| crystal | space group | functional | DOS near EF (about ±0.4 eV) [states/eV per atom] |
|---|---|---|---|
| Mg4Rh2AuCu | R-3m | AM05 | 0.382 |